[DFT-LDA] WTiSSe3 [P3m1, #156], (0001) biaxial strain, ε = +1%: D(E) averaged from about 0.2 eV below to about 0.2 eV above EF = 0.222 states/eV per atom, total energy per atom referenced to zero strain = 2.590 meV/atom, average in-plane stress (tensile positive) = 2.106 GPa